## Li2Sn3O7 (P-1)
r²SCAN+rVV10 results
density: 5.64 g/cm³
energy above the convex hull of competing phases: 133 meV per atom
atomization energy per atom: 4.70 eV atom⁻¹

## CsY3Sb2Te2 (R-3m)
r²SCAN+rVV10 results
density: 5.48 g/cm³
energy above the convex hull of competing phases: 10 meV per atom
atomization energy per atom: 4.58 eV atom⁻¹